DFT results

rev-vdW-DF2 predicts that Ge2TeSe6 (C2/m) (+0.8% biaxial strain in the (010) plane) has an atomic volume of 24.8 Å³/atom.